Calculated properties

beta-trisilicon tetranitride [#176], vacancy–hydrogen complex (V_{Si}–Hᵢ), net magnetization 1 μB (q = 0), 0 μB (q = -1) by HISS (remark: this method missed its lab check) → transition level above valence band (0/-1) 1.64 eV, transition level below conduction band (0/-1) 4.99 eV
0.5 ML O/W(110) in the (2×1) phase with O in threefold hollows, reaction Si2Cl6 → SiCl3* + SiCl3* (dissociative adsorption; SiCl3 = trichlorosilyl), slab model with a 1.13 nm² lateral cell by rev-vdW-DF2//r²SCAN+rVV10 (remark: not checked against measurements) → reaction energy (from the separated reactants to the product) -0.68 eV, reaction energy (from the separated reactants to the product, at the best site found) -1.70 eV
Si–Si bond rupture on H₂O attack in aqueous medium (silicon represented by the cluster SiH(SiH₃)₂–SiH₃), 1 additional explicit water molecule(s), neat water, direct mechanism without adduct by ωB97M-V/SMD//B3LYP-D4 (remark: this method missed its lab check; a structure keeps a stray imaginary mode) → Gibbs energy of the transition state relative to the separated reactants (Si-O forms, Si-Si breaks and H transfer, 25 °C) 163.0 kJ/mol
h-BN [P63/mmc], Mg on B's site, at the measured lattice, charge +1, spin 1, about C3v symmetry, nucleus: B with 3 N at 1.44 to 1.45 Å, 3.43 Å from the atom with the most spin, mean of 3 alike by HSE06 hybrid DFT (remark: in a test radical the isotropic part was over 25% off the all-electron value) → principal ¹¹B hyperfine value (smallest in size) -0.28 MHz, principal ¹¹B hyperfine value (middle in size) -0.31 MHz, principal ¹¹B hyperfine value (largest in size) 0.64 MHz, core-polarization part of the isotropic ¹¹B hyperfine coupling 0.00 MHz
monoclinic zirconium oxide, cadmium dopant on a zirconium site (CdZr), net magnetization 1 μB (q = +1), 0 μB (q = 0) by HISS (remark: the same atoms are lower as another defect; such values missed their lab check) → emission width at 0 K (electron capture at charge +1) 0.59 eV
a-Ga-Zn-O (cation ratio Ga:Zn = 5:1), O atom (bonded to 3 Ga; 3.02 Å from the defect) at an O vacancy (charge +2; the missing O was bonded to 3 Ga; nearest metals Ga at 1.8 Å, Ga at 2.0 Å, Ga at 2.4 Å, Ga at 3.2 Å and Ga at 3.2 Å) by LAK on r²SCAN geometries (remark: such values missed their lab check; a learned potential made the glass; the sign means little, as η is near 1) → quadrupole coupling C_Q of ¹⁷O 4.44 MHz
Mo2C [Pbcn], dissolved Nb, rich limits set by the pure elements or spontaneous vacancies, ignoring other compounds by RPBE on r²SCAN geometries (remark: the same calculation in r2SCAN missed its lab check) → equilibrium activation energy of diffusion by Mo vacancies, from its most stable site (Mo-rich) 5.01 eV, equilibrium activation energy of diffusion by Mo vacancies, from its most stable site (C-rich) 4.74 eV
Mo₃Al [#223], vacancy-mediated migration of calcium, substituting for Mo, as a complex with a vacant Mo site by PBEsol on r²SCAN geometries (remark: not checked against measurements) → solute-vacancy binding energy (positive if they attract) 1.71 eV
polar orthorhombic (Pca21) HfO2 with Si on 6.25% of the cation sites and Sn on 6.25% of the cation sites, stress-free, one quasi-random Hf28Si2Sn2O64 cell, uniform polarization reversal with oxygen crossing the cation planes, through Pbcm by r²SCAN+rVV10 (remark: this method missed its lab check; the polar phase is strongly distorted; real films switch at far lower fields) → intrinsic coercive field from the path's steepest slope (forward) 21.7 MV/cm, intrinsic coercive field from the path's steepest slope (backward) 24.4 MV/cm
(110) CuCl surface, reaction Cu(N2H4)2* + Cl* → Cu vacancy + CuCl(N2H4)2(g) at a top Cu atom (originally bonded to 3 Cl), periodic surface cell, 1.60 nm² in area by ωB97M-V//r²SCAN+rVV10 (remark: not checked against measurements; the whole slab distorted, so it may not be the real surface) → desorption energy of the etch product 2.44 eV
In₂O₃ in the amorphous phase, O atom (bonded to 3 In at 2.06 to 2.16 Å), defect-free, melt-quenched sample 5 by r²SCAN with semicore states (remark: such values missed their lab check; a learned potential made the glass) → quadrupole coupling C_Q of ¹⁷O 4.71 MHz
α-quartz SiO₂(101̄0) with 7.6 vicinal silanols per nm², etch step (*O)SiF3 + HF(g) + H2O(g) → *OH + H2O(g) + SiF4(g) (HF breaking the last Si-O back bond, with H2O as the proton's relay; once the site has reacted with 2 HF), simulation box with 1.31 nm² in-plane area by HSE06-D3(BJ)//r²SCAN+rVV10 with a ωB97M-V cluster correction (remark: r2SCAN+rVV10 missed its lab check on barriers; a higher saddle may lie on the way; a lower path may exist; the saddle covers only a later part of the step; the saddle covers only part of the step) → reverse barrier (from the adsorbed products) 0.89 eV